First-principles data

With rev-vdW-DF2, we obtain for Mg in place of one Si atom 1.4 Å below the Si-terminated MnP-type RhSi(011) surface (axes b < a < c) a Mg height above the topmost atoms of the clean surface of -1.48 Å, a deviation of the magnesium atom from the regular lattice position of 0.21 Å, a Mg–Rh NN distance of 2.54 Å, a Mg–Si NN distance of 2.64 Å, a Bader net atomic charge Q(Mg) of 1.46 e and a maximal displacement magnitude among host atoms of 0.32 Å.

With PBE0-D3(BJ)//ωB97X-D3(BJ), we obtain for the gas-phase dissociative electron attachment e⁻ + nPrNH2 → NH2CH2CH2⁻ + CH3 (parent molecule: propylamine) (remark: not checked against measurements) a thermochemical threshold E$_{th}$(0 K) of 3.57 eV.

With ωB97X-D3(BJ), we obtain for the transition state for the gas-phase reaction of MoF$_{6}$ with SiH$_{3}$NHSiH$_{3}$ to give Mo(N(SiH$_{3}$)$_{2}$)F$_{5}$ and HF (singlet path; second reactant: a molecular model of an imide bridge; surface modeled: silicon nitride) a Mo-F distance (breaking bond) of 2.29 Å, a Mayer bond order of the breaking Mo–F bond of 0.48, a H-N distance (breaking bond) of 1.39 Å, a Mayer bond order of the breaking H–N bond of 0.26, a length of the forming Mo–N bond of 2.06 Å and a Mayer's bond order for the nascent molybdenum-nitrogen bond of 0.84.

With DFT-PBEsol, we obtain for beryllium- and titanium-codoped wurtzite GaN, with 4.17% and 4.17% of cation sites occupied, respectively (relaxed lattice parameters and positions (zero stress), one Ga$_{44}$Be$_{2}$Ti$_{2}$N$_{48}$ SQS, no configurational averaging) (remark: not checked against measurements) an ε$_{⊥}$(0) relative to c at fixed strain of 10.52 and a static dielectric constant along c at fixed strain of 11.84.